Calculated properties

## Fe2PtNiN in P4/mmm, tetragonal, pressurized to 15 GPa
rVV10 results
net spin moment: 1.2 μB per atom

## BaCrS2 in P4/nmm, tetragonal, all spins aligned parallel
HSE06 results
net spin moment: 1.0 μB per atom

## Co2Ni in Pnma
PBEsol results
net spin moment: 1.3 μB per atom

## V2MoO6 in P-31m, trigonal, biaxial ε_∥ = +2.4%, (0001) plane
HSE06 results
net spin moment: 0.4 μB per atom

## ordered FeS0.25Te0.75 in P4mm, tetragonal, biaxial ε_∥ = +4.5%, (001) plane
HSE06 results
net spin moment: 1.1 μB per atom

## ordered VPtSe2.5Te1.5 in P3m1, trigonal
optB88-vdW results
net spin moment: 0.2 μB per atom

## C6H23N3NiO7S in P-1, triclinic
rVV10 results
net spin moment: 0.0 μB per atom

## LiMnAs in P4/nmm, tetragonal, biaxial ε_∥ = +1%, (100) plane
PBEsol results
net spin moment: 0.0 μB per atom

## CrPt9Ag2 in P4/mmm
HSE06 results
net spin moment: 0.3 μB per atom

## Hf3ZrFe8 in R3m
HSE06 results
net spin moment: 1.3 μB per atom

## Y3Co3Sn in Cmcm, orthorhombic
AM05 results
net spin moment: 0.1 μB per atom

## Ti2ZrMoSe8 in C2/m, monoclinic, biaxial ε_∥ = +3%, (100) plane
r2SCAN results
net spin moment: 0.2 μB per atom

## Pb2FeTaO6 in P4/mmm
LDA+U results
remark: not the ground state
net spin moment: 0.5 μB per atom

## Fe2As2O7 in P21/c, monoclinic
TASK results
net spin moment: 0.7 μB per atom

## Fe5Ga in P4/mmm, tetragonal
BLYP results
net spin moment: 1.8 μB per atom

## Ba2NiO4 in Fd-3m, cubic
HSE06 results
net spin moment: 0.6 μB per atom

## CrSiO3 in Pmma, orthorhombic, with the lattice vectors of ZnSiO3
r2SCAN results
net spin moment: 0.8 μB per atom

## Sc5MnPd4 in P4/mmm, tetragonal, magnetic moments reversed on every other (001) plane
HSE06 results
net spin moment: 0.0 μB per atom

## DyCuNiGe2 in I-4m2, tetragonal
PBEsol results
net spin moment: 0.9 μB per atom

## Co4Pt6Ni2CuAu3 in P1
PBEsol results
net spin moment: 0.6 μB per atom

## MgCr3VS8 in R3m, rhombohedral
optB88-vdW results
net spin moment: 0.7 μB per atom

## MoNi3 in R-3m
HSE06 results
net spin moment: 0.5 μB per atom

## Pt3Ni3Mg2 in Pmmm, orthorhombic
r2SCAN results
net spin moment: 0.3 μB per atom

## ordered Ba0.5Ca0.5CoO4 in C2, monoclinic, with the lattice vectors of BaCaIr2O8
PBEsol results
net spin moment: 0.3 μB per atom